r²SCAN on r²SCAN+rVV10 geometries gives a free-standing (010) film of 6 cation layers cut from polar orthorhombic (Pca21) Hf0.5Zr0.5O2 (polar axis c, Hf and Zr in alternate planes, 2×1 cell, bare, doped with 1 Sr for Hf and 1 O vacancy per 53 Å² cell, dopants in the second cation layer) (remark: the same calculation in r2SCAN+rVV10 missed its lab check; includes a lasting rearrangement of the host with the dopants in the middle; includes a rearrangement of a face with the dopants in the middle) a segregation energy from the film's middle (negative if favorable) of 0.081 eV per Sr.